Calculations on F substituting for As (F_As) in gallium arsenide (q = +2, F displaced from the lattice site after relaxation) with PBEsol yield a F–Ga distance for the 2 nearest Ga atoms among the neighbors of F and of its initial site of 2.05 angstrom, a longitudinal force constant between F and each of the 2 nearest Ga atoms neighboring it or its starting site of 2.0 eV/Å², a F–Ga distance (3rd to 4th nearest Ga among the neighbors of F and of its initial site) of 3.47 angstrom and a radial force constant for the 3rd to 4th shortest F–Ga contacts (counting Ga atoms neighbouring F or its unrelaxed site) of -0.3 eV/Å².